Crystal; Symmetry; Case; Functional; Remark; Energy of formation [eV]
monoclinic LiCu₃Al₄O₈; C2; neutral O monovacancy (V_O) (site 1 of 4), 32-atom cell, from the pure elements; PW91; doubtful: it includes the strain energy of another functional's geometry; 3.86
orthorhombic LiMnRhO₄; Imma; neutral Mn antisite on the Rh site (Mn_Rh), 28-atom cell, from the pure elements; DFT-PBEsol; -; -2.29
NiSb2; Pnnm; neutral Sb interstitial, 24-atom cell, Ni-rich; DFT-PBE; -; 2.62
trigonal ZnHgSTe; P3m1; neutral Te monovacancy (V_Te), 36-atom cell, from the pure elements; PET-OMAD-S (machine-learned potential); -; 1.93
monoclinic HfO₂; -; neutral Hf monovacancy (V_Hf), 24-atom cell, Hf-rich; PET-OMat-S (machine-learned potential); -; 16.25
hexagonal MnNiP; P6̄2m; neutral P antisite on the Mn site (P_Mn), 27-atom cell, from the pure elements; DFT-r2SCAN; doubtful: it includes the strain energy of another functional's geometry; 2.88
SnSi4C5; R3m; neutral C vacancy (site 5 of 5), 30-atom cell, from the pure elements; vdW-DF2; doubtful: it includes the strain energy of another functional's geometry; -0.31
tetragonal InYAl₂N₄; P4̄2m; neutral Al antisite on the Y site (Al_Y), 32-atom cell, from the pure elements; DFT-PBE; -; -0.10
monoclinic CdZn₄O₅; Cm; neutral O monovacancy (V_O) (site 4 of 5), 30-atom cell, from the pure elements; DFT-PBEsol; doubtful: it includes the strain energy of another functional's geometry; 4.49
trigonal Ge; P3̄m1; neutral Ge self-interstitial (Geᵢ), under +1.5% of biaxial strain in the (0001) plane, 36-atom cell, from the pure elements; SevenNet-0 (machine-learned potential); -; 1.22
rhombohedral Si₃Ge₃N₈; R3; neutral N monovacancy (V_N) (next to 2 Ge and 1 Si), 28-atom cell, from the pure elements; LAK; doubtful: it includes the strain energy of another functional's geometry; 3.75
rhombohedral In₂SeS; R3m; neutral Se self-interstitial (Seᵢ), 28-atom cell, from the pure elements; PBE+D3; doubtful: it includes the strain energy of another functional's geometry; 1.48
hexagonal Ag₄In; P6̄m2; neutral Ag monovacancy (V_Ag) (site 5 of 5), 40-atom cell, In-rich; DFT-PBEsol; -; 1.06
HP3-SiS₂; -; neutral S self-interstitial (Sᵢ), 24-atom cell, S-rich; TPSS; doubtful: it includes the strain energy of another functional's geometry; 1.70
trigonal Ge₂Y₂Te₅; P3̄m1; neutral Y self-interstitial (Yᵢ), 36-atom cell, from the pure elements; WC; doubtful: it includes the strain energy of another functional's geometry; -1.95
monoclinic SnGeSi₄N₈; Pm; neutral Si monovacancy (V_Si) (site 1 of 4), 28-atom cell, from the pure elements; DFT-PBE; doubtful; 10.82
monoclinic BiSb₃SeTe₅; Cm; neutral Te self-interstitial (Teᵢ), 30-atom cell, from the pure elements; PET-OMAD-S+D3(BJ) (machine-learned potential); -; 2.14
triclinic Pb₂SeTe; P1̄; neutral Pb monovacancy (V_Pb) (next to 2 Se and 4 Te), 24-atom cell, from the pure elements; rSCAN; doubtful: it includes the strain energy of another functional's geometry; 1.88
Au; Im-3m; neutral H interstitial, 32-atom cell, from the pure elements; r2SCAN+D4; doubtful: it includes the strain energy of another functional's geometry; 0.85
triclinic CoNiSi₄; P1̄; neutral Ni antisite on the Si site (Ni_Si) (next to 1 Co and 3 Ni), 36-atom cell, from the pure elements; DFT-r2SCAN; doubtful: it includes the strain energy of another functional's geometry; 1.00
orthorhombic TiMoN₂; Pmm2; neutral Ti monovacancy (V_Ti), 32-atom cell, from the pure elements; DFT (LDA); doubtful: it includes the strain energy of another functional's geometry; 5.95
LaB4C2; Amm2; neutral B vacancy (8-fold site), 28-atom cell, from the pure elements; DFT-PBE; -; 0.42
orthorhombic Ta₅Ge₃; Fmmm; neutral Ge monovacancy (V_Ge) (9-fold site), 32-atom cell, Ta-rich; DFT-PBE; -; 0.69
orthorhombic NbW₃S₈; Pmm2; neutral S monovacancy (V_S) (site 3 of 4), 24-atom cell, from the pure elements; r2SCAN+D3(BJ)-ATM+SOC; doubtful: it includes the strain energy of another functional's geometry; 3.29